First-principles data

Compound & Symmetry & System & Functional & Remark & Result \\
\hline
product complex of the gas-phase ligand exchange Al(N(CH3)2)3 + AlH3 → AlH(N(CH3)2)2 + AlH2(N(CH3)2) & - & singlet state & r2SCAN-D4//ωB97X-D3(BJ) & not checked against measurements & 298 K enthalpy referenced to the isolated reactants -250.8 kJ/mol \\
InGaZnO$_{4}$ quenched into the amorphous state at 270 K ps⁻¹ & - & O atom (bonded to 2 In and 2 Ga at 1.88 to 2.35 Å), non-defective cell, melt-quench realization 6 & LAK on r2SCAN geometries & such values missed their lab check; a learned potential made the glass & ¹⁷O C_Q 3.25 MHz \\
amorphous In-Ga-Zn-O (In:Ga:Zn = 1:3:2) & - & Ga atom (bonded to 4 O; 3.78 Å from the defect) at an O vacancy holding one H (charge +1; as H on metal; the missing O was bonded to 1 In, 1 Ga and 1 Zn; nearest metals Zn at 1.8 Å, In at 2.2 Å, Ga at 2.7 Å, Zn at 3.3 Å and Zn at 3.7 Å) & r2SCAN meta-GGA & not checked against measurements; a learned potential made the glass; without the cell's charged background, about 0.2 eV higher per unit of positive charge; with the core hole its sign may differ & Ga 1s binding energy shift without final-state effects, relative to the Ga average in the defect-free film 0.42 eV; initial-state Ga 1s core-level binding energy shift relative to the same atom in the defect-free structure 0.09 eV \\
CuBe & Pm-3m & antiphase boundary on (112), with a shift of 1/2[11-1] & LDA on r2SCAN geometries & the same calculation in r2SCAN missed its lab check & fault energy per unit area 396 mJ/m² \\
Cl–H bond scission of HCl* to Cl* + H* over the Al/Sc termination of Al$_{3}$Sc(111) & - & - & harmonic transition-state theory on rev-vdW-DF2 & this method missed its lab check on barriers; the path may rise further; probably too high; only an estimate, as no saddle converged & log10 k$_{fwd}$ (s⁻¹) at 200 °C 12.7; log10 k$_{fwd}$ (s⁻¹) at 300 °C 12.7; log10 k$_{fwd}$ (s⁻¹) at 400 °C 12.7; log10 of the backward rate constant in site⁻¹ s⁻¹ at 300 °C and unit coverages -1.6; log₁₀ of the surface reaction probability per collision from the gas phase at 300 °C 0.0 \\
polar orthorhombic (Pca21) ZrO2 with Sb on 18.8% of the cation sites and compensating vacancies on 4.69% of the O sites & - & stress-free, one quasi-random Zr26Sb6O61 cell & r2SCAN+rVV10 & - & orientationally averaged static dielectric constant, clamped cell 26.7; static dielectric constant along the long a axis at fixed strain 23.5; ε$_{22}$(0), electronic plus ionic, at fixed strain 28.2; static dielectric constant parallel to the polarization axis c at constant strain 28.3 \\
amorphous In-Ga-Zn-O (In:Ga:Zn = 5:1:3) & - & Ga atom (bonded to 4 O; 3.81 Å from the defect) at an O vacancy (charge +2; the missing O was bonded to 3 In and 1 Zn; nearest metals In at 2.3 Å, In at 2.3 Å, Zn at 2.6 Å, In at 2.6 Å and In at 3.7 Å) & r2SCAN meta-GGA & such values missed their lab check; a learned potential made the glass & ⁷¹Ga QCC (C_Q) 12.3 MHz; quadrupolar asymmetry parameter η$_{Q}$ 0.73 \\
transition state for the gas-phase protolysis reaction SiH$_{3}$CH$_{3}$ + HCl → SiH$_{3}$Cl + CH$_{4}$ & - & reaction path with 2S+1 = 1 & ωB97X-D3(BJ) & - & length of the developing hydrogen–carbon bond 1.25 Å; Mayer bond index for the forming H-C bond 0.50 \\
pristine Cu(111) & - & ordered monolayer of the thiol C6HF5S (R-SH → RS* + ½ H2, R = pentafluorophenyl), molecules packed at 3.64 per nm², 2 to a cell & optB88-vdW on rev-vdW-DF2 geometries & not checked against measurements; without the metal adatoms that real thiolates bind & ΔE$_{rxn}$ per molecule (vs uncoated surface + gas, negative if favourable) -1.42 eV \\
HF-mediated Si–N bond cleavage in the Si(NHSiH$_{3}$)(NH$_{2}$)$_{2}$-NH$_{2}$ cluster model of SiN_x in water & - & plus 3 explicit H2O, etchant conc. 1 M, proceeding associatively on a path other than the lowest found & DLPNO-CCSD(T)/CBS//B3LYP-D4 plus ωB97M-V/SMD solvation & this method missed its lab check; ωB97M-V's Si-N barriers are far below those from measured etch rates & Gibbs free energy barrier at 25 °C (largest rise from the reactants or any preceding minimum) 21.0 kJ/mol \\
initially bare Si0.5Ge0.5(100), with buckled dimers (p(2×2)), after adsorbing 6.5 HCl per nm² & - & removal of one surface atom as GeH(g), 1.23 nm² slab cell & RPBE//r2SCAN+rVV10 & not checked against measurements; a rebuilt layer, which a real surface needn't reach; an upper bound; one random arrangement of the alloy & minimum removal energy over the sites sampled, any ligands coming from the surface 3.57 eV \\
pristine Mo(110) & - & surface Mo atom (bonded to 10 Mo, and to N of the adsorbate; 0.1 Å above the adsorbate-free surface's top heavy atom; one of 2 alike) beside reacted Sn(NMe2)4 (split into C4H12N2Sn (on Mo) and 2 × C2H6N (on Mo)), surface concentration Γ = 0.89 nm⁻² & RPBE ΔSCF on r2SCAN+rVV10 geometries & its lab check passed, but had no case like this; other products may be lower & Mo 3d5/2 binding energy (referenced to the Fermi level, calibrated to one measured line) 227.72 eV; Mo 3d5/2 CLS relative to the substrate component -0.18 eV \\